Calculated properties

Crystal	System	Functional	Remark	z − z_mid, with z_mid the mid-plane of the sheet [Å]	Ru Bader charge [e]	Hirshfeld spin population of Ru, N↑ − N↓ [μ_B]	Total magnetization [μ_B]	Minimum Ru–S distance [Å]	Minimum Ru–Ti distance [Å]
isolated Ru atom on defective free-standing ML 1T-TiS₂ (one V_S, upper S sublayer)	at its most stable site	r2SCAN+rVV10	a lower state that displaces an atom of the sheet isn't counted	0.98	0.23	0.02	2	2.26	2.31